Simulation summary

Task: estimate the RPBE on r²SCAN geometries result for a ruthenium-on-aluminum substitution (Ru_Al) in Ti₂AlC (P6₃/mmc, no. 194) (remark: not checked against measurements).
Answer: dissolution energy of Ru with elemental bulk Ru and Al as reference states 1.33 eV

Task: estimate the r²SCAN+rVV10 result for the reaction SiH3* + H* → SiH2* + H2(g) (elimination from an adsorbed fragment; the group's H leaves with the other site's H) at two bonded surface atoms (Si-SiH3 and Si-H) on otherwise H-passivated Si(110) surface (surface cell area 1.25 nm²) (remark: the path's product lies well above the lowest).
Answer: ΔE_ZPE of the reaction, with the products at infinite separation -0.15 eV

Q: What does RPBE//r²SCAN+rVV10 give for the reaction N(surface) + 3/2 Cl2(g) → 3 Cl(surface) + 1/2 N2(g) on initially bare GaN(101̄0) after substitution of 4.1 N per nm², each by 3 Cl (surface unit cell of 0.99 nm²) (remark: not checked against measurements; a rebuilt layer, which a real surface needn't reach)?
A: The average reaction energy from zero to this coverage is -4.39 eV.

Task: estimate the rev-vdW-DF2 result for the reaction MoCp(CO)2(NO)* → Mo(cyclo[CCHCHCHCH])(CO)2(NO)* + H* on Mo(110) precovered with 1.1 (Cp) per nm² (1.75 nm² cell) (remark: this method missed its lab check on clean surfaces' barriers; the barrier may be too high, as the path starts above the reactants' lowest state; the clean surface's value is doubtful).
Answer: ΔΔE_TS (covered − clean, each vs. gas phase) 0.11 eV

Q: What does a collision-limit estimate on PBE0-D3(BJ) give for the gas-phase reaction TeMe(iPr) → TeMe + iPr (remark: not checked against measurements; spin-orbit coupling is treated only roughly)?
A: The upper limit of log10 k∞ (k∞ in s⁻¹) at 200 °C is -2.7, the upper limit of log10 k∞ (k∞ in s⁻¹) at 300 °C is 1.1 and the upper limit of log10 k∞ (k∞ in s⁻¹) at 400 °C is 3.7.

Task: estimate the optB88-vdW//rev-vdW-DF2 result for the dissociation of adsorbed Al(CH₃)₃Br into adsorbed Al(CH₃)₂Br and CH₃ on the Al-terminated Al₃Ti(110) surface (remark: this method puts whole depositions too far uphill; an adsorbate has partly split).
Answer: ΔE_rxn (species adsorbed separately) -0.24 eV

Q: What does RPBE on r²SCAN+rVV10 geometries give for a wurtzite-type AlN(0001) capacitor with N-terminated VN(111) electrodes at zero bias (sharp-interface monodomain model, 8 cation planes, VN (NaCl prototype, Fm-3m) strained to the film's in-plane cell) (remark: the same calculation in HSE06 missed its lab check; the electrode is strained by up to 5.6%; an electrode reconstructed)?
A: The electron SBH at the interface on the tail side of the polarization vector is 3.11 eV, the EC − EF at the interface that the polarisation points towards is 3.59 eV, the hole injection barrier at the electrode from which the polarization points away is 1.24 eV and the hole Schottky barrier height with polarization pointing toward the interface is 0.76 eV.

Q: What does r²SCAN + a Boltzmann size-effect model give for Al₈Mo₃ (C2/m, no. 12) (monocrystalline with (100) top facet, current flow in the plane of that facet and normal to [010], zero surface specularity) (remark: not checked against measurements; its bulk resistivity comes from a calculation that missed its lab check; it has a gap in HSE06, so may be no metal)?
A: The film resistivity ρ at t = 5 nm, T = 295 K is 681 uOhm cm, the film resistivity ρ at t = 10 nm, T = 295 K is 465 uOhm cm and the film resistivity ρ at t = 20 nm, T = 295 K is 339 uOhm cm.

Task: estimate the DFT-r2SCAN result for the oxygen–oxygen complex (O_N–O_N) in aluminum nitride (AlN) (lowest-energy configuration for each charge state) (remark: the pair may not be bound; not checked against measurements).
Answer: ΔV_rel (q = +2, EF = EV) -0.7 Å3, relaxation volume in charge state +2 with the Fermi level at the conduction band minimum 12.8 Å3, dΔE_f/dε for (001) in-plane biaxial strain (positive in tension), q = +2, εF = 0 at the VBM 199 meV/%, lowest slope of formation energy vs. tensile strain among defect orientations, uniaxial stress along [100], charge +2, Fermi level at the valence band maximum 67 meV/% and maximum strain derivative of the defect formation energy over orientations, uniaxial tension along [100], charge state +2, Fermi level at the VBM 73 meV/%

Q: What does r²SCAN-D4//ωB97X-D3(BJ) give for the gas-phase dissociative electron attachment e⁻ + BMe2(OiPr) → BMe(OiPr) + CH3⁻ (remark: not checked against measurements)?
A: The minimum energy thermochemically required for the reaction at 0 K is 4.13 eV.

Task: estimate the DFT-r2SCAN result for vacancy-mediated nickel diffusion in dititanium nitride (Ti₂N) (P4₂/mnm, no. 136) (substitutional on the Ti site, paired with a Ti vacancy, chemical potentials limited by the elemental phases or spontaneous vacancy formation, competing compounds neglected) (remark: this method missed its lab check; diffusion in real samples may be far faster).
Answer: activation energy of diffusion with equilibrium vacancies, Ti-rich 5.70 eV and activation energy of diffusion with equilibrium vacancies, N-rich 3.50 eV

Task: estimate the DD-PBE0 result for O-site N in amorphous In-Zn mixed oxide ([In]:[Zn] = 1:3) (O site originally coordinated by three Zn at 1.95, 1.98 and 2.01 Å and one In at 2.22 Å) (remark: a learned potential made the glass; not checked against measurements, and a related check on crystals missed; one site in one model).
Answer: incorporation energy of ½N₂ into the O vacancy (initial charge 0, final charge -1, Fermi energy at the CBM, negative if exothermic) -0.67 eV and incorporation energy of ½N₂ into the O vacancy (initial charge +2, final charge -1, Fermi energy at the CBM, negative if exothermic) -2.24 eV

Q: What does transition-state theory on optB88-vdW//r²SCAN+rVV10 give for MoO2Cl2 adsorbed on clean (110)-oriented NiAl surface (0.92 nm² supercell, gas pressure 10 Pa) (remark: not checked against measurements; a structure isn't fully relaxed)?
A: The log10(equilibrium coverage) of the molecularly adsorbed species at 250 °C, as a fraction of sites and with reactions neglected is 0.0.

Task: estimate the rev-vdW-DF2 result for SiCl2 adsorbed on Ni/Si-terminated NiSi(111) precovered with 3.5 Cl per nm² (1.16 nm² cell) (remark: this method missed its lab check on clean surfaces).
Answer: adsorption energy (negative values indicate binding) -1.85 eV and ΔE_ads relative to the clean surface (positive = weaker adsorption) 0.55 eV

Q: What does r²SCAN+rVV10//rev-vdW-DF2 give for the cyclo[CH(SiH₂)CHCHCHCH](ad) → C5H5(ad) + SiH₂(ad) step on the Si termination of hexagonal MoSi₂(101̄1) (remark: not checked against measurements)?
A: The ΔE_rxn (species adsorbed separately) is 0.37 eV.

Q: What does transition-state theory on ωB97M-V//r²SCAN+rVV10 give for tetrakis(tert-butoxo)hafnium adsorbed on a full inhibitor layer of acetic acid (bound by AcOH + NH2* → C2H3O2* + NH3; 4.3 per nm²) on amorphous Si3N4 with 4.3 NH2 and 4.3 NH per nm² (1.16 nm² cell, gas at 10 Pa) (remark: not checked against measurements; crowded by its periodic images; one patch of a glass that a learned potential made; the slab has a lower form; with estimated vibrations)?
A: The log10(equilibrium coverage) of the molecularly adsorbed species at 250 °C, as a fraction of sites and with reactions neglected is -7.0.

Task: estimate the TASK on r²SCAN+rVV10 geometries result for a short-circuited MoN(0001)/Hf₀.₅Zr₀.₅O₂(001)/MoN(0001) capacitor with a polar Pca2_1 film and Mo-terminated electrodes (thickness = 8 cation planes, ordered alloy configuration, misfit strain applied to the NiAs-type MoN electrodes, abrupt interfaces and a single domain assumed, polarization w.r.t. nonpolar cubic fluorite) (remark: not checked against measurements; the electrode is strained by up to 8.1%).
Answer: out-of-plane electric field in the film (negative when opposite to the polarization) 4.6 MV/cm

Q: What does TASK give for amorphous oxide of indium, tungsten and zinc, metal atomic ratio 3:1:2 (remark: a learned potential made the glass; not checked against measurements; this method's gaps are too narrow, to judge by measurements on In-Ga-Zn oxides; larger cells give narrower gaps)?
A: The calculated electronic band gap, tail states included is 2.74 eV.

Task: estimate the DFT-PBEsol result for Li/Ga co-doped rocksalt ZnO with 8.33% Li and 8.33% Ga on the cation sites (no applied stress, one SQS realization with cell contents Zn₄₀Li₄Ga₄O₄₈) (remark: not checked against measurements).
Answer: a 4.247 Å

Task: estimate the rev-vdW-DF2 result for MoCl₅* + Si* → MoCl₄* + SiCl* on Si-terminated Mo₃Si(110) (remark: this method puts whole depositions too far uphill).
Answer: ΔE_rxn (species adsorbed separately) -0.29 eV

Q: What does DFT (LDA) give for a (111)-oriented SrTiO₃/BaTiO₃ perovskite superlattice (3 and 1 cation planes in turn, stress-free, space group P1, pseudocubic axes a ≤ b ≤ c, single domain at 0 K and fixed strain) (remark: the same calculation in r2SCAN+rVV10 missed its lab check; seems to include a switch that may be irreversible; the cell is polar, so this may be a frozen ferroelectric's response; omits the quantum motion that keeps real SrTiO3 non-polar)?
A: The εr (E ⊥ layers, between ±1 MV/cm) is 303, the polarization induced by 1 MV/cm (normal to the layers, in the stiffer sense) is 21.17 μC/cm², the energy density stored at 1 MV/cm (normal to the layers, in the stiffer sense) is 5.39 J/cm³, the polarization induced by 1 MV/cm (normal to the layers, in the softer sense) is 32.29 μC/cm² and the energy density stored at 1 MV/cm (normal to the layers, in the softer sense) is 5.35 J/cm³.

Q: What does r²SCAN+rVV10//rev-vdW-DF2 give for solid In2(tmeda)(Me)6 (molecular crystal, space group P21/c, 2 formula units per primitive cell, hypothetical packing copied from the Ga analogue) (remark: the same calculation in rev-vdW-DF2 missed its lab check on differences between like compounds; melting and decomposition are ignored; the real compound may be bridged, and far less volatile; a very soft mode may overstate the entropy and pressure)?
A: The decadic logarithm of the saturation pressure p_sat in Pa at 25 °C is -2.3, the decadic logarithm of the saturation pressure p_sat in Pa at 75 °C is 0.8, the decadic logarithm of the saturation pressure p_sat in Pa at 125 °C is 3.1 and the T_sub at a vapor pressure of 1 Torr is 376 K.

Q: What does LAK on r²SCAN geometries give for an O atom (bonded to 1 In, 1 Ga and 2 Zn; 2.82 Å from the defect) at an O vacancy holding one H (charge +1; as H on metal; the missing O was bonded to 2 In, 1 Ga and 1 Zn; nearest metals In at 2.0 Å, Zn at 2.1 Å, Ga at 2.2 Å, In at 2.8 Å and Zn at 3.2 Å) in amorphous InGaZnO4 (remark: such values missed their lab check; a learned potential made the glass; the sign means little, as η is near 1)?
A: The electric quadrupole coupling constant C_Q of the O-17 nucleus is -2.48 MHz.

Task: estimate the DD-RSH-CAM result for a germanium-on-hafnium substitution (Ge_Hf) in HZO (HfZrO₄) (P1̄, no. 2) (alloy with ordered site occupancies).
Answer: shortest Ge–O bond length, q = +2 1.80 Å, displacement of Ge from the lattice site in charge state +2 0.25 Å, shortest Ge–O bond length, q = 0 1.85 Å, displacement of Ge from the lattice site in charge state 0 0.20 Å, shortest Ge–O bond length, q = -2 1.91 Å and displacement of Ge from the lattice site in charge state -2 0.34 Å

Task: estimate the RPBE//r²SCAN+rVV10 result for the etch step (*O)3Ge(OH) + HF(g) + H2O(g) → (*O)3GeF + H2O(g) + H2O(g) (HF replacing OH, with H2O as the proton's relay; Ge in place of the reacting Si atom) on α-cristobalite SiO₂(101) surface with 4.9 single silanols/nm² (1.63 nm² supercell) (remark: r2SCAN+rVV10 missed its lab check on barriers; a lower path may exist).
Answer: intrinsic activation barrier (referenced to the adsorbed reactants) 0.90 eV, transition-state energy relative to the separated reactants 0.15 eV, Ea,rev (from adsorbed products) 0.96 eV and overall reaction barrier, taken as the greatest climb from any state to a later one on the energy profile including desorption 0.90 eV

Q: What does DFT (LDA) give for a rock-salt MgO supercell with 4 of its 16 Mg atoms replaced by Be (+1% biaxially strained (001) film modeled by one SQS, P1 space group, pseudocubic axes chosen so that a ≤ b) (remark: not checked against measurements; includes local shifts around the defects)?
A: The average polar displacement of Mg along a is 0.049 Å, the average Mg polar off-centering along b is 0.052 Å, the average polar displacement of Mg along c is 0.064 Å and the polarization estimated from nominal ionic charges is 50.8 μC/cm².

Task: estimate the transition-state theory on rev-vdW-DF2//r²SCAN+rVV10 result for the reaction O-H* + Hf(NMe2)4 → O-Hf(NMe2)3* + HNMe2 (Hf(NMe2)4 = tetrakis(dimethylamido)hafnium) at a full inhibitor layer of benzenethiol (bound by PhSH + OH* → C6H5S* + H2O; 4.2 per nm²), less one molecule per cell, on a-HfO₂ with a surface OH coverage of 6.7 per nm² (1.19 nm² supercell, gas pressure 10 Pa) (remark: not checked against measurements; a surface atom is drawn up, over an unknown barrier; from a constrained structure, not a true saddle; one patch of a glass that a learned potential made; the separated products may be too high; with estimated vibrations).
Answer: common logarithm of the net per-site reaction rate in s⁻¹ at 150 °C, competition from other reactions ignored -15.9, common logarithm of the net per-site reaction rate in s⁻¹ at 250 °C, competition from other reactions ignored -13.9 and common logarithm of the net per-site reaction rate in s⁻¹ at 350 °C, competition from other reactions ignored -12.5

Task: estimate the scalar-relativistic MP2 result for a single gas-phase pair of neutral Fe and Cs atoms (lowest state found, referenced to the free atoms) (remark: not checked against measurements).
Answer: two-body interaction energy at 2.2 Å separation 0.679 eV, two-body interaction energy at 2.4 Å separation -0.035 eV and two-body interaction energy at 2.6 Å separation -0.434 eV

Task: estimate the DFT-r2SCAN result for the Σ29 (423)[11-2] symmetric tilt grain boundary in bcc Ta (remark: not checked against measurements).
Answer: work of separation into two free surfaces 4.45 J m-2

Q: What does r²SCAN+rVV10 give for the reaction Si-N + H2 → Si-H + H-N of one molecule with one Si-N bond in hydrogenated amorphous silicon nitride (SiN:H) with 20% H (modelled as Si44N62H26) (at one 1.75 Å bond picked for a low transition state, with the attacked Si bonded to 4 N, and the leaving N to 3 Si at angles of 116° and 133° to the bond, at the transition state) (remark: the glass is a bond-switching model; other bonds change too; the attacked bond doesn't fully break)?
A: The partial charge of the attacked silicon from Bader analysis is 3.07 e, the leaving N Bader charge is -2.16 e, the Bader charge of the molecule-derived attacking H is -0.46 e and the partial charge (Bader) on the transferred H is 0.30 e.

Task: estimate the RPBE on r²SCAN+rVV10 geometries result for W adatom on free-standing graphene with a F-passivated six-atom pore (one ring missing), one F on each of the 6 rim atoms (remark: not checked against measurements; a trap on the path costs more to leave; the highest hop lies on one face, not in the crossing; assumes that the spin changes freely).
Answer: barrier to cross the sheet from its landing position 1.81 eV

Q: What does B3LYP-D4/C-PCM give for the second transition state in the aqueous cleavage of the Si-H bond of SiF3-H by HF (3 further explicit waters, etchant at 1 mol/L, associative path; at this point: Si-O forms)?
A: The Si–H(leaving group) distance is 1.467 Å, the absolute value of the imaginary frequency is 67 1/cm, the internuclear distance of the nascent Si–O bond is 2.858 Å and the angle between the forming bond and the leaving-group bond is 70 degrees.